Simulation summary

SiAsTe glass (atomic ratio Si:As:Te = 36:24:40) by r2SCAN+rVV10 (remark: a learned potential made the glass; this method failed its lab check; its conductivities tend to be low) -> thermal conductivity (Allen-Feldman, 600 K) 0.140 W m⁻¹ K⁻¹